First-principles data

| crystal | case | theory | remark | result |
|---|---|---|---|---|
| free-standing (001) slab of polar orthorhombic (Pca21) ZrO2 with 6 cation layers | P along c, 1×2 supercell, 2 × (OH⁻ on the P+ face, H⁺ on the P− face), 1 Al_Zr and 1 F_O per 53 Å² cell, dopants in the surface cation layer of the P+ face | PBEsol on r²SCAN+rVV10 geometries | not checked against measurements | solution energy (taking up corundum and HF and giving off monoclinic ZrO2 and H2O) -1.047 eV per Al |
| a free-standing (110) film of 6 cation layers cut from rutile (P42/mnm) TiO2 | 2×1 cell, bare, doped with 2 Al for Ti and 1 O vacancy per 38 Å² cell, dopants in the middle layers | LDA on r²SCAN+rVV10 geometries | not checked against measurements | solution energy (taking up corundum and giving off rutile TiO2) 0.951 eV per Al; magnitude of the change on doping in the vacuum-level step 0.34 eV |